- Zn2In3, thin film exposing the (100) face, approximately 11 Å thick, with Ga on the outermost In sites: PBEsol (remark: doubtful) density of electronic states g(E) within roughly 0.2 eV on either side of the Fermi level 0.469 states/eV per atom
- Ba3In2Ge2 (space group Immm), (100) surface, 4.5 Å film: PBEsol (remark: doubtful) density of electronic states g(E) within roughly 0.2 eV on either side of the Fermi level 0.949 states/eV per atom
- TaNb2Si2 (space group P4/mbm): r²SCAN+SOC density of electronic states g(E) within roughly 0.2 eV on either side of the Fermi level 0.536 states/eV per atom
- double hexagonal close-packed iron monohydride (11-20), 3.9 Å thick film: HSE06 density of electronic states g(E) within roughly 0.2 eV on either side of the Fermi level 0.134 states/eV per atom, spin polarization near EF -27.44 %, maximum local spin moment 2.897 Bohr magnetons
- MnCo3 (100) (space group I4/mmm, no. 139), 3.5 Å thick film: HSE06 density of electronic states g(E) within roughly 0.2 eV on either side of the Fermi level 0.189 states/eV per atom, spin polarization near EF 67.04 %, maximum local spin moment 4.225 Bohr magnetons
- SrMgZnGe2 (100) (space group I-4m2, no. 119), 4.4 Å thick film: AM05 density of electronic states g(E) within roughly 0.2 eV on either side of the Fermi level 0.258 states/eV per atom
- CaNi2P4 (010) (space group Fddd, no. 70), 11.5 Å thick film: HSE06 density of electronic states g(E) within roughly 0.2 eV on either side of the Fermi level 0.310 states/eV per atom
- La3Ni4Si2 (space group C2/m), (110) surface, 14.9 Å film: HSE06 density of electronic states g(E) within roughly 0.2 eV on either side of the Fermi level 0.545 states/eV per atom
- LaOsGe3 (100) (space group I4mm, no. 107), 13.2 Å thick film: WC density of electronic states g(E) within roughly 0.2 eV on either side of the Fermi level 0.441 states/eV per atom
- Hf2MnRh (110) (space group P4/mmm, no. 123), 6.7 Å thick film: optB88-vdW density of electronic states g(E) within roughly 0.2 eV on either side of the Fermi level 0.951 states/eV per atom, spin polarization near EF -47.38 %, maximum local spin moment 2.104 Bohr magnetons
- Nb2RhCo2 (100) (space group P4/mbm, no. 127), 10.1 Å thick film: r2SCAN density of electronic states g(E) within roughly 0.2 eV on either side of the Fermi level 0.930 states/eV per atom
- ZrCu2Si2 (100) (space group I4/mmm, no. 139), 9.3 Å thick film: r²SCAN+SOC density of electronic states g(E) within roughly 0.2 eV on either side of the Fermi level 0.461 states/eV per atom